Computed values

## Ga₃Ni₂ in P-3m1, (0001)-oriented surface, terminated by Ga over Ni
r2SCAN results
surface energy per unit area: 1.6 J/m2

## SrRuF6 in P-1, (10-1) surface, ending in F over F and F
r2SCAN results
surface energy per unit area: 0.2 J/m2

## InAuCa in Pnma, (210)-oriented surface, terminated by Au over Ca
r2SCAN results
surface energy per unit area: 0.7 J/m2

## L12 Al₃Sc, (110)-oriented surface, terminated by half a plane of Al over ScAl
r2SCAN results
surface energy per unit area: 1.6 J/m2